Simulation summary

palladium telluride PdTe₂ in Pa3̄ by PBEsol => magnetization M 0.00 Bohr magnetons per atom
Sr₂HgO₂Cl₂ in C2/m by DD-r²SCANH with spin-orbit coupling => difference between the lowest direct and fundamental band gaps (E_dir − Eg) in DD-r2SCANH 0.41 eV
NaTi2NbS6 in P-31m by r²SCAN+rVV10 => formation enthalpy -1.46 eV per atom
zirconium beryllium arsenide ZrBeAs in P4/nmm by r2SCAN => volume per atom 15.6 A^3/atom
RaHgTeS in Cmc21 by vdW-DF-cx => volumetric mass density 7.54 g/cm³, E_compound − E_competing phases -20 meV/atom
VW intermetallic in Imma by r2SCAN => volume per atom 14.5 A^3/atom
Sc2SF2 in P-3m1 by PBEsol => volumetric mass density 3.89 g/cm³, density of states at the Fermi energy 0.43 per eV per atom
CdGeN₂ in Pca2₁ by r2SCAN => volume per atom 13.1 A^3/atom
titanium hydride TiH₂ in P6₃mc by PBE => magnetization M 0.00 Bohr magnetons per atom
NbSe2IBr in Cm by HSE06 => calculated smallest valence-to-conduction band separation at the same k-point 1.87 eV
copper cadmium antimonide CuCdSb in F4̄3m by r2SCAN => 300 K resistivity of 8-nm-wide square nanowires calculated with the r²SCAN functional 30.9 μΩ·cm
delta′-LiAl₃ by linear response in r²SCAN => dimensionless e-ph coupling constant 0.37